With r²SCAN, we obtain for ScTaO$_{4}$ [I4$_{1}$/a] a clamped-ion dielectric permittivity ε(∞) of 4.93, a lowest optical phonon frequency at Γ of 77 cm^-1, a highest zone-centre vibrational frequency including the LO shift of 807 cm^-1 and an average frequency ω$_{avg}$ of the polar lattice vibrations of 96 cm^-1.
Calculations on Li$_{3}$LaTi$_{2}$Ta$_{2}$O$_{12}$ [Pn$\bar{3}$] with HSE06 yield a clamped-ion dielectric permittivity ε(∞) of 4.96, a lowest optical phonon frequency at Γ of 35 cm^-1 and a highest zone-centre vibrational frequency including the LO shift of 879 cm^-1.
With r²SCAN, we obtain for TaO2Br [P6/mmm] a clamped-ion dielectric permittivity ε(∞) of 3.37, a lowest optical phonon frequency at Γ of 21 cm^-1, a highest zone-centre vibrational frequency including the LO shift of 931 cm^-1 and an average frequency ω$_{avg}$ of the polar lattice vibrations of 101 cm^-1.
With HSE06, on the structure from r²SCAN+U, we obtain for FeAl2V3O12 [C2/m] a clamped-ion dielectric permittivity ε(∞) of 4.73.